DFT results

r2SCAN+rVV10 run on w-GaN(0001) parallel-plate capacitor (WSi2(110) plates, shorted, V = 0), 8 cation planes thick, tetragonal WSi2 strained to fit the film, abrupt single-domain model, at the interface that the polarization points away from (remark: not checked against measurements; the electrode is strained by up to 6.1%; an electrode reconstructed) finished: interfacial Ga–W contact density (Ga in the film, W in the electrode) = 6.3 per nm², minimum Ga(film)–W(electrode) interatomic distance d_min = 3.10 Å, mean contact distance d(Ga_film–W_electrode) = 3.25 Å